DFT results

ZnS [F4̄3m], stretched along [110], otherwise unconstrained / r²SCAN / E_strain at tensile strain ε = 15%: 102.6 meV atom⁻¹ / E_strain at tensile strain ε = 17.5%: 131.7 meV atom⁻¹ / E_strain at tensile strain ε = 20%: 161.8 meV atom⁻¹ / E_strain at tensile strain ε = 22.5%: 192.3 meV atom⁻¹ / E_strain at tensile strain ε = 25%: 222.7 meV atom⁻¹ / E_strain at tensile strain ε = 27.5%: 252.4 meV atom⁻¹